First-principles data

[r²SCAN+D3(BJ)-ATM] AlGa2NAs2 in Imm2, +0.75% uniaxial strain along [100]: atomic volume = 17.9 Å3/atom
[PET-OMat-S (machine-learned potential)] In5Sb3S3 in Pmm2: atomic volume = 34.6 Å3/atom